{"compound": "normal As–As bond plus one extra F atom near the interface of Al₂O₃ with As-terminated GaAs(001)", "system": "1.0 Å deep in GaAs, interface 1, top As-terminated GaAs(001)/Al₂O₃ interface", "method": "r²SCAN", "remark": "one site in one model; shallow levels aren't counted; the passivant doesn't stay bonded at the defect; the defect moves or rebonds away from this site; includes a wider rearrangement of the stack", "stable charge state q for EF anywhere in the GaAs band gap [e]": -1}